Computed values

Compound; Space group; Theory; Frequency of the lowest Γ-point optical mode (negative values denote imaginary frequencies) [cm⁻¹]
TlGaSeTe; P-6m2; PET-OMat-S+D3(BJ) (machine-learned potential); 16.70